Calculated properties

formula, symmetry, theory, result, experiment
Cs3CoI5, P63, DFT-PBE, calculated least direct gap 1.09 eV, -
Pb3Zn3(TeO6)(PO4)2, P321, DFT-HSE06, calculated least direct gap 4.90 eV; calculated band gap with spin-orbit coupling 4.46 eV; density 6.35 g/cm³; energy above competing phases -28 meV/atom, "band gap 4.9 eV (trigonal), density 6.469 g/cm³ (trigonal, X-ray density, X-ray diffraction)"
RbAuBr3Cl, C2, DFT-HSE06, calculated least direct gap 2.50 eV, -
PbSnF8, Cmmm, DFT-HSE06, calculated least direct gap 4.07 eV, -
ordered Mg0.5Cd0.5S, Pmc21, r²SCANh, calculated least direct gap 3.35 eV; density 3.49 g/cm³; energy above competing phases 12 meV/atom, -
LiSrNb2O6F, I-4m2, DFT-HSE06, calculated least direct gap 4.15 eV, -
LiAlSiO4, Imma, DFT-r2SCAN, calculated least direct gap 5.72 eV, -
RbGeBO4, P31c, DFT-PBE, calculated least direct gap 3.85 eV, -